{"formula": "Sn2VS3Te3", "sg": "P3m1, #156", "xc": "SCAN", "remark": "doubtful: it includes the strain energy of another functional's geometry", "ΔHf [eV/atom]": -0.33}
{"formula": "W2MoVTe8", "sg": "P3m1, #156", "xc": "rev-vdW-DF2", "ΔHf [eV/atom]": -0.16}
{"formula": "KAgH3", "sg": "I4/mmm, #139", "xc": "SCAN", "remark": "doubtful: it includes the strain energy of another functional's geometry", "ΔHf [eV/atom]": -0.06}
{"formula": "ordered In0.5Ga0.5Al4As2Bi3", "sg": "Pm, #6", "xc": "GGA-PBEsol", "ΔHf [eV/atom]": -0.04}
{"formula": "CaFe5", "sg": "P6/mmm, #191", "xc": "r²SCAN", "ΔHf [eV/atom]": 0.20}
{"formula": "Pb2MgSn2Te5", "sg": "R-3m", "xc": "PET-OMat-S (machine-learned potential)", "ΔHf [eV/atom]": -0.43}
{"formula": "Cs2HfO3", "sg": "P2_1/c, #14", "xc": "r²SCAN", "ΔHf [eV/atom]": -2.60}
{"formula": "Ti3Au3Zn3Al2Ga", "sg": "P-1, #2", "xc": "optB88-vdW", "remark": "doubtful: it includes the strain energy of another functional's geometry", "ΔHf [eV/atom]": -0.38}